{"formula": "MgTi", "sg": "P4/nmm", "case": "Sn substituting for Mg, 1 in 18", "xc": "PBEsol", "density of states within about 0.4 eV of the Fermi level [states/eV per atom]": 0.724}
{"formula": "FePd3Au", "sg": "C2/c", "case": "neutral Fe vacancy, 30-atom cell", "xc": "r2SCAN+rVV10", "density of states within about 0.4 eV of the Fermi level [states/eV per atom]": 0.677, "spin polarisation near the Fermi level [%]": -46.73, "net spin moment of the cell [μB]": 21.34, "largest spin moment on one atom [μB]": 3.583}
{"formula": "Ca8Sb5P", "sg": "#82", "case": "neutral calcium-site vacancy (site 2 of 2), 28-atom cell", "xc": "TASK", "density of states within about 0.4 eV of the Fermi level [states/eV per atom]": 0.311}
{"formula": "CuO", "sg": "#131", "case": "gold substitutional on copper, 1 in 16", "xc": "BEEF-vdW", "density of states within about 0.4 eV of the Fermi level [states/eV per atom]": 0.566}
{"formula": "Rh3Pt4Pd", "sg": "#12", "case": "ruthenium substitutional on rhodium (next to 8 Pt and 4 Rh), 1 in 12", "xc": "HSE06", "density of states within about 0.4 eV of the Fermi level [states/eV per atom]": 1.095}
{"formula": "FeNi6", "sg": "#139", "xc": "optB86b-vdW", "density of states within about 0.4 eV of the Fermi level [states/eV per atom]": 1.351, "spin polarisation near the Fermi level [%]": -53.25, "largest spin moment on one atom [μB]": 2.491}
{"formula": "SrCu2O3", "sg": "#65", "case": "hydrogen substitutional on oxygen (6-fold site), 1 in 18", "xc": "vdW-DF3-opt2", "density of states within about 0.4 eV of the Fermi level [states/eV per atom]": 0.297}
{"formula": "SrAuO2", "sg": "R-3m", "xc": "TM", "density of states within about 0.4 eV of the Fermi level [states/eV per atom]": 1.141}
{"formula": "AlSnS2", "sg": "R-3m", "case": "neutral Al vacancy, 28-atom cell", "xc": "PBEsol", "density of states within about 0.4 eV of the Fermi level [states/eV per atom]": 0.107}
{"formula": "Sr2LaCu9", "sg": "C2/m", "case": "neutral Cu vacancy (site 3 of 3), 36-atom cell", "xc": "PBEsol", "density of states within about 0.4 eV of the Fermi level [states/eV per atom]": 0.536}
{"formula": "HfZr3Pd4Ge4", "sg": "#8", "xc": "r2SCAN", "density of states within about 0.4 eV of the Fermi level [states/eV per atom]": 0.252, "energy of mixing from ZrPdGe and HfPdGe in the P63mc structure [meV/atom]": -0.508}
{"formula": "Mg2Pd3Cu3", "sg": "#47", "case": "neutral copper-site vacancy (next to 4 Cu, 4 Mg and 4 Pd), 32-atom cell", "xc": "BEEF-vdW", "density of states within about 0.4 eV of the Fermi level [states/eV per atom]": 0.267}
{"formula": "CsRbAg2Br6", "sg": "#119", "xc": "PBEsol", "density of states within about 0.4 eV of the Fermi level [states/eV per atom]": 0.243, "energy of mixing from RbAgBr3 and CsAgBr3 in the I4/m structure [meV/atom]": 0.456}
{"formula": "Ba2AgO3", "sg": "#71", "case": "antimony substitutional on silver, 1 in 5", "xc": "HSE06", "density of states within about 0.4 eV of the Fermi level [states/eV per atom]": 0.094}
{"formula": "L12 CoPt3", "case": "gallium substitutional on platinum, 16.7% Ga", "xc": "PBEsol", "density of states within about 0.4 eV of the Fermi level [states/eV per atom]": 1.194, "spin polarisation near the Fermi level [%]": -50.24, "net spin moment of the cell [μB]": 4.377, "largest spin moment on one atom [μB]": 1.689}
{"formula": "Ca3Mg2Ag", "sg": "C2/m", "case": "neutral H interstitial, 36-atom cell", "xc": "r2SCAN", "density of states within about 0.4 eV of the Fermi level [states/eV per atom]": 0.696}
{"formula": "Fe3Ni4Al", "sg": "I4/mmm", "xc": "PBEsol", "density of states within about 0.4 eV of the Fermi level [states/eV per atom]": 0.834, "spin polarisation near the Fermi level [%]": -43.76, "largest spin moment on one atom [μB]": 2.538}
{"formula": "Y5InAl2", "sg": "Fmmm", "case": "neutral In-on-Al antisite, 32-atom cell", "xc": "OFR2", "density of states within about 0.4 eV of the Fermi level [states/eV per atom]": 1.028}
{"formula": "CaMg14Hf", "sg": "#187", "xc": "r2SCAN+SOC", "density of states within about 0.4 eV of the Fermi level [states/eV per atom]": 0.519}
{"formula": "CuCoCr4S8", "sg": "#216", "case": "neutral sulfur-site vacancy (next to 1 Co and 3 Cr), 28-atom cell", "xc": "rMS-RPBEl", "density of states within about 0.4 eV of the Fermi level [states/eV per atom]": 0.240, "spin polarisation near the Fermi level [%]": 48.46, "net spin moment of the cell [μB]": 29.36, "largest spin moment on one atom [μB]": 3.085}
{"formula": "Nb4VTl", "sg": "#38", "xc": "PBEsol", "density of states within about 0.4 eV of the Fermi level [states/eV per atom]": 0.925, "highest zone-centre vibration of the computed cell [cm⁻¹]": 255.1, "energy of mixing from V5Tl and Nb5Tl in the Cmmm structure [meV/atom]": 45.46}
{"formula": "CaYCu2Ge2", "sg": "#164", "case": "neutral copper-site vacancy, 24-atom cell", "xc": "r2SCAN+SOC", "density of states within about 0.4 eV of the Fermi level [states/eV per atom]": 0.487}
{"formula": "TiAlN2", "sg": "#122", "xc": "OFR2", "density of states within about 0.4 eV of the Fermi level [states/eV per atom]": 0.519}
{"formula": "Sc2CrC2", "sg": "#12", "case": "niobium substitutional on scandium (4-fold site), 1 in 12", "xc": "r2SCAN", "density of states within about 0.4 eV of the Fermi level [states/eV per atom]": 0.540}
{"formula": "Ta2N", "sg": "P-31m", "case": "S substituting for N (site 2 of 2), 1 in 9", "xc": "HSE06", "density of states within about 0.4 eV of the Fermi level [states/eV per atom]": 0.323}
{"formula": "Co2Ni8Zn", "sg": "#12", "xc": "PBEsol+SOC", "density of states within about 0.4 eV of the Fermi level [states/eV per atom]": 1.222, "largest spin moment on one atom [μB]": 1.700, "largest orbital moment on one atom, in size [μB]": 0.069}
{"formula": "Pd7InBi2Te2", "sg": "I4/mmm", "case": "neutral Pd vacancy (10-fold site), 24-atom cell", "xc": "PBEsol", "density of states within about 0.4 eV of the Fermi level [states/eV per atom]": 0.434}
{"formula": "Ge3Sb2SeTe5", "sg": "#8", "case": "neutral interstitial copper atom, 33-atom cell", "xc": "vdW-DF-cx", "density of states within about 0.4 eV of the Fermi level [states/eV per atom]": 0.364}
{"formula": "1T-PtSe2", "sg": "P-3m1", "xc": "HSE06+D3(BJ)", "density of states within about 0.4 eV of the Fermi level [states/eV per atom]": 0.131}
{"formula": "Mg2Ir5CuB2", "sg": "#127", "case": "platinum substitutional on iridium (4-fold site), 1 in 20", "xc": "r2SCAN", "remark": "doubtful", "density of states within about 0.4 eV of the Fermi level [states/eV per atom]": 0.412}
{"formula": "La3Pt2Si4", "sg": "C2/m", "case": "neutral La vacancy (site 2 of 2), 27-atom cell", "xc": "WC", "density of states within about 0.4 eV of the Fermi level [states/eV per atom]": 0.620}
{"formula": "Sc4P3Te", "sg": "P63/mmc", "xc": "MVS", "density of states within about 0.4 eV of the Fermi level [states/eV per atom]": 0.252}